First-principles data

Calculations on Ti replacing Sb in famatinite-type Cu₃SbSe₄ (1 out of 4) with DFT (PBEsol) yield a density of states within about 0.4 eV of the Fermi energy of 0.427 states/eV per atom.
With PBEsol+DMFT, we obtain for tetragonal scandium nickel arsenide ScNi₄As₂ in P4₂/mnm a largest local d moment surviving at long times in the paramagnet of 0.087 μB and a maximum instantaneous local moment of a d shell of 0.994 μB.
With BEEF-vdW, we obtain for W replacing Mo in orthorhombic zirconium molybdenum vanadium sulfide ZrMo₂VS₈ in Imm2 (1 out of 4) a density of states within about 0.4 eV of the Fermi energy of 0.237 states/eV per atom, a spin polarization near EF of 48.91 %, a total spin magnetic moment of the cell of 2.269 μB and a maximum local spin moment of 0.915 μB.
With MN15-L, we obtain for vanadium replacing W (site 1 of 5) in orthorhombic Ta-W-Mo compound TaW₅Mo in Fmm2 (x_V = 20%) a density of states within about 0.4 eV of the Fermi energy of 0.536 states/eV per atom.
Calculations on the monoclinic Au-In compound Au₅In (110) surface in P2/m (8.5 Å thin film) with r²SCAN+D3(BJ)+SOC (remark: doubtful: the cells may differ in a second way, such as a distortion that only some of them made, so their differences needn't come from the stated change) yield a work function Φ of 4.76 eV.
Calculations on a (101)-oriented film of V-Pt compound V₈Pt (slab thickness ca. 11 Å, Miller indices {310} in the underlying cubic lattice, Ta substitution at the outermost V positions) with vdW-DF2 yield a work function Φ of 4.15 eV.
Calculations on monoclinic Hf-Zn-Ga compound Hf₃ZnGa₃ in C2/m with DFT (PBEsol) yield a density of states within about 0.4 eV of the Fermi energy of 0.494 states/eV per atom.
Calculations on the orthorhombic barium lanthanum oxide Ba₃LaO₄ (010) surface in Pmn2₁ (7.6 Å thin film) with DFT (PBEsol) yield a density of states within about 0.2 eV of the Fermi energy of 0.317 states/eV per atom.
With hybrid DFT (HSE06), we obtain for monoclinic Sn₂GeCl₈ in P2₁/c (remark: doubtful: it includes the strain energy of another functional's geometry) a ΔEf of -0.87 eV/atom.
Calculations on PtPdSi in Amm2 with DFT (PBEsol) yield a ΔEf of -0.72 eV/atom.
Calculations on the tetragonal ordered Cd₀.₂Zn₀.₈Te (100) surface in I-4 (14.6 Å thin film) with DFT (r2SCAN) yield an EA of 3.86 eV.
With hybrid DFT (HSE06), we obtain for Ba2Mg6SiGe2 in Amm2 a density of states within about 0.4 eV of the Fermi energy of 0.300 states/eV per atom.